2×1 reconstruction of the clean Ge(001) surface, reaction 2 Sb (top layer) → Sb2(g) + a dimer vacancy (desorption of a group V dimer) at the two atoms of one dimer (bare Sb and bare Sb), 2.56 nm² cell by HSE06-D3(BJ)//r2SCAN+rVV10 (remark: not checked against measurements; its electronic state is in doubt) -> reaction energy (to the separated products) 5.92 eV
dried non-crystalline SiO2 with strained, surface-exposed Si and free OH at an areal density of 1.4 nm⁻², Si atom (bonded to 3 C and N) of intact adsorbed SiMe3(NEt2), coverage 0.69 per nm² by r2SCAN on r2SCAN+rVV10 geometries (remark: one small patch, and a learned potential made the glass; the surface is metastable, as it has a lower form) -> Bader charge of Si (ground state) 2.81 e, Bader charge of Si (with the core hole, counting its charge) 1.96 e, adsorbate's gain of Bader electrons with the core hole (which overstates the charge transfer) 0.09